DFT results

| Compound | Symmetry | Functional | Result |
|---|---|---|---|
| BaMo₂O₄ | P2₁/m | r2SCAN+U | D_calc 5.99 g/cm³ |
| MgZrSi | P4/nmm | DFT-r2SCAN | formation enthalpy -0.5 eV atom⁻¹ |
| Cs4CuNiS4 | I222 | DFT-r2SCAN | volume per atom 31 A^3/atom |
| ScFeRh₂ | Fm3̄m | DFT-r2SCAN | highest magnetic moment on any atom 3.53 Bohr magnetons; μ0M 0.90 T; absolute value of the spin polarization at EF 57 %; FM stabilisation energy against the most favourable competing order 41 meV per magnetic atom |